Calculated properties

Ba₄Be₃SiO₆N₂ (C2/m), temperature: 750, phases: crystal by r²SCAN+rVV10 -> AIMD crystal volume at 750 K 14.03 Å^3/atom